DFT results

compound, symmetry, system, functional, remark, result
lanthanum- and germanium-doped Pca2_1 ZrO2 with the two dopants on 6.25% and 3.12% of the cation sites respectively and 1.56% of the O sites vacant for charge compensation, -, "zero stress, single Zr29La2GeO63 SQS, homogeneous polarization switching via Pbcm, O ions crossing the cation planes", r2SCAN, not checked against measurements, "switching barrier 138.7 meV per formula unit; energy of the reversed state relative to the start, with the dopants left in place 13.7 meV per formula unit; spontaneous polarization (half the charge switched along c) 73.8 μC/cm²"
monoclinic ZrO2, P21/c, "nitrogen in an interstitial position, μ_i = μ_i(pure element) for every species", r²SCAN with HSE06 band edges, a lower state may be missing; not checked against measurements, formation energy with Fermi level in mid gap 4.33 eV; most stable charge with Fermi level in mid gap -1 e